First-principles data

| compound | symmetry | functional | atomic volume [Å^3/atom] |
|---|---|---|---|
| CaV2O6 | C2/c | DFT-HSE06 | 16 |
| Ga₃AlP₂NAs | Pm | DFT (LDA) | 18 |
| CuNi₃O₄ | Fmmm | r²SCAN+rVV10 | 10 |
| Cd2Sn2S3Te | P4mm | SevenNet-l3i5 (machine-learned potential) | 26 |